TaF5 on an otherwise clean W(110) surface, adsorbed as the whole molecule, 0.88 per square nanometre
functional: rev-vdW-DF2
remark: the same calculation in r2SCAN+rVV10 missed its lab check; counts from the monomer, though the vapour can be largely dimers; at best metastable, as a reacted form is lower in r2SCAN+rVV10
E_slab+ads − E_slab − E_ads,free: -1.77 eV

pyrrole adsorbed on α-quartz SiO2(0001) with 9.7 geminal silanols per nm², adsorbed as the whole molecule, 0.70 per square nanometre
functional: HSE06-D3//r²SCAN+rVV10
remark: the same calculation in r2SCAN+rVV10 missed its lab check
E_slab+ads − E_slab − E_ads,free: -0.51 eV

pyridine adsorbed on β-Si3N4(0001) with 6.0 NH2 and 6.0 NH per nm², adsorbed as the whole molecule, 0.67 per square nanometre
functional: HSE06-D3//r²SCAN+rVV10
remark: not checked against measurements
E_slab+ads − E_slab − E_ads,free: -0.45 eV

pyrrole adsorbed on amorphous HfO2 with 6.7 OH per nm², adsorbed as the whole molecule, 0.84 per square nanometre
functional: HSE06-D3//r²SCAN+rVV10
remark: not checked against measurements; one small patch, and a learned potential made the glass
E_slab+ads − E_slab − E_ads,free: -0.96 eV

dicobalt hexacarbonyl tert-butylacetylene adsorbed on bare α-Al2O3(0001), adsorbed as the whole molecule, 0.73 per square nanometre
functional: ωB97M-V//r²SCAN+rVV10
remark: not checked against measurements; a bond of the surface opens
E_slab+ads − E_slab − E_ads,free: -2.07 eV

benzene adsorbed on bare Si(100), with buckled dimers (p(2×2)), adsorbed as the whole molecule, 0.85 per square nanometre
functional: rev-vdW-DF2//r²SCAN+rVV10
remark: the same calculation in r2SCAN+rVV10 missed its lab check
E_slab+ads − E_slab − E_ads,free: -1.48 eV

SF6 on a fluorinated rutile TiO2(110) slab with 5.2 terminal and 5.2 bridging F per square nanometre, adsorbed as the whole molecule, 0.87 per square nanometre
functional: ωB97M-V//r²SCAN+rVV10
remark: not checked against measurements; depends on the slab's thickness; the surface is metastable, as it has a lower form
E_slab+ads − E_slab − E_ads,free: -0.26 eV

cyclo[CH2CH2CH2CH2CHCH] adsorbed on Si-terminated hexagonal MoSi2(10-11)
functional: r²SCAN+rVV10//rev-vdW-DF2
remark: the same calculation in rev-vdW-DF2 missed its lab check
chemisorption or physisorption energy (negative if bound): -1.63 eV
formation energy ΔEf with respect to gaseous CH4 and H2: 4.29 eV